Computed values

WOCl4 + Si → WOCl3 + SiCl reaction with all species adsorbed on W(110) by harmonic transition-state theory on r²SCAN+rVV10//rev-vdW-DF2 (remark: the same calculation in rev-vdW-DF2 missed its lab check on barriers; the barrier may be far too high, as the path may not begin at the reactant's lowest pose) → log10 of the forward rate constant in s⁻¹ at 200 °C, per site at unit coverages 4.0, log10 of the forward rate constant in s⁻¹ at 300 °C, per site at unit coverages 5.6, log10 of the forward rate constant in s⁻¹ at 400 °C, per site at unit coverages 6.7, log₁₀(k_−1/s⁻¹), reverse step, per site with θ = 1 for each reacting adsorbate, T = 300 °C 0.7
H out-diffusion at the Co/Si-terminated CoSi(100) surface, 1.3 H atoms/nm², from its most stable site up to 2.15 Å deep to that on the surface by rev-vdW-DF2 (remark: not checked against measurements) → overall activation energy (no ZPE) 0.13 eV, zero-point energy (ZPE) contribution to the activation barrier -0.01 eV, attempt frequency at 300 °C 1e+13 s⁻¹